DFT results

monoclinic PdFeSb₄ (space group #14), (001) surface plane, 12.8-Å-thick slab
functional: DFT-r2SCAN
vacuum work function: 4.21 eV

monoclinic Hf₃S₂SeTe₃ (space group #8), sheet, layer number N = 1
functional: r2SCAN+D3(BJ)-ATM
VBM depth below vacuum: 4.88 eV

V4Mo3Fe (space group P4/mmm), neutral Mo vacancy (8-fold site), 32-atom cell, from the pure elements
functional: DFT-PBEsol
defect formation enthalpy ΔHf: 3.66 eV

BaZn2AlSn (space group I4mm)
functional: DFT-r2SCAN
ΔEf: -0.37 eV per atom